r²SCAN gives ZnKAs (P-6m2, #187) a r2SCAN band gap before spin-orbit correction of 0.79 eV. r²SCAN predicts that alumina (Pm, #6) has a r2SCAN band gap before spin-orbit correction of 5.21 eV. As measured, Al2O3 (phase not stated) has a band gap of 9.0 eV. r²SCAN gives Rb2Zr(AsO4)2 (P-3) a r2SCAN band gap before spin-orbit correction of 5.02 eV. r²SCAN predicts that ZnTlRbF6 (P312, #149) has a r2SCAN band gap before spin-orbit correction of 3.52 eV. r²SCAN predicts that CsNaWS4 (P21/m) has a r2SCAN band gap before spin-orbit correction of 2.09 eV. r²SCAN predicts that C6H8N2O3 (P-1, #2) has a r2SCAN band gap before spin-orbit correction of 3.13 eV. r²SCAN predicts that TaTlRb2S4 (I-4, #82) has a r2SCAN band gap before spin-orbit correction of 2.07 eV. r²SCAN gives CrLi6F12 (R-3, #148) a r2SCAN band gap before spin-orbit correction of 0.69 eV.